{"formula": "4H-SiC", "sg": "P63mc", "case": "S dopant on a C site next to a Ti dopant on a Si site, 4H, charge 0, spin 1, on quasi-cubic C and Si sites, C3v symmetry", "xc": "r²SCAN on HSE06 geometries", "net spin on all the C atoms [electrons]": 0.32, "net spin on all the S atoms [electrons]": 0.12, "net spin on all the Si atoms [electrons]": 0.42, "net spin on all the Ti atoms [electrons]": 1.15}